DFT results

Ag2Mo2O7 in P-1
functional: r2SCAN
hole effective mass at 15° from the normal to the ac plane: 1.7 m₀
valence-band hole effective mass at an angle of 17° to the reciprocal axis a*: 4.6 m₀
mh* (22° from c): 16 m₀

Y2Ag3AuAl4 in P-4m2
functional: r2SCAN
compression modulus: 95 GPa

ordered Mg0.5Zn0.5Te in P3m1
functional: r2SCAN with spin–orbit coupling
spin-splitting energy ΔE (VB): 0.00 meV
CB spin splitting: 0.00 meV
coefficient α of the linear-in-k spin splitting in the conduction band: 0.22 eV Å

IrPt2Cu in R-3m
functional: r2SCAN
CIE 1976 lightness: 88
colour parameter a*: 1
b*: 1
CIELAB chroma: 2

SrCrNiAs2 in I-4m2
functional: r2SCAN
electric field gradient Vzz at As: 5.54 ×10²¹ V/m²
asymmetry parameter of the electric field gradient at As: 0.60
magnitude of CQ(As): 41.7 MHz
highest nuclear quadrupole resonance frequency of arsenic: 22.1 MHz

Li2PaBr6 in P-31c
functional: r2SCAN+rVV10 shifted to the HSE06 gap
direct absorption edge (α = 1 μm⁻¹): 3.37 eV
theoretical absorption threshold measured from the band-gap energy: 0.05 eV
direct absorption edge (α = 10 μm⁻¹): 5.85 eV
coefficient of direct absorption for 589 nm light: 0.00 per μm
η_max of an ideal 0.5 μm thick solar cell (direct transitions only): 0.5 %

YICl2 in C2/m
functional: r2SCAN+rVV10
effective hole mass for density of states calculations: 11 m₀
300 K effective density of valence-band states NV: 9.6e+20 cm⁻³
ΔE(VB1–VB2): 0.02 eV

KTiSn2Cl8 in P2/m
functional: r2SCAN+U+rVV10 shifted to the HSE06 gap
theoretical absorption threshold measured from the band-gap energy: 0.23 eV
direct absorption edge (α = 10 μm⁻¹): 3.92 eV
coefficient of direct absorption for 589 nm light: 0.00 per μm
η_max of an ideal 0.5 μm thick solar cell (direct transitions only): 3.3 %